r2SCAN+rVV10 run on Cs2Bi2MnS5 [Pnma], (101) surface, ending in S over Mn, from the bulk band edges finished: electron affinity = 2.89 eV
HSE run on CuPt-ordered InGaAs2 [R3m], (01-18) surface, ending in As over InGaAs, from the bulk band edges finished: electron affinity = 4.68 eV
r²SCAN run on (010)-oriented thallous nitrate-III surface, top layer a half layer of Tl, then O, N2O4, O, 2 Tl and O, from the bulk band edges finished: electron affinity = 2.81 eV
r²SCAN run on (100)-oriented YCu7O12 surface [Im-3], top layer 2 O, then 2 O and 4 Cu, from the bulk band edges finished: electron affinity = 6.46 eV
HSE run on (011)-oriented Ba3MgGeN4 surface [Pnna], top layer Ge, then BaN, from the bulk band edges finished: electron affinity = 1.26 eV
HSE run on (100)-oriented sodalite-type Cd4Al6O12Te surface, top layer a half layer of Al, then 2 Cd, from the bulk band edges finished: electron affinity = 4.38 eV
r2SCAN+rVV10 run on PSe [P21/c], (10-1) surface, ending in Se over P, from the bulk band edges finished: electron affinity = 3.48 eV
HSE run on Ag5BiO4 [P21/c], (010) surface, ending in half a plane of Ag over O, from the bulk band edges finished: electron affinity = 2.63 eV